According to PBEsol, RaB₂S₄ [I4, No. 79] (temperature: 300) has a PBEsol-BTE ratio of four-phonon to total scattering for heat-transporting modes at T = 300 K of 8 % and a phonon mean free path at 50% cumulative lattice thermal conductivity at 300 K (BTE, PBEsol) of 15.3 nm.
According to PBEsol, barium calcium tungsten oxide (Ba₂CaWO₆) [I4/m, No. 87] (temperature: 300) has a PBEsol-BTE ratio of four-phonon to total scattering for heat-transporting modes at T = 300 K of 28 % and a phonon mean free path at 50% cumulative lattice thermal conductivity at 300 K (BTE, PBEsol) of 1.3 nm.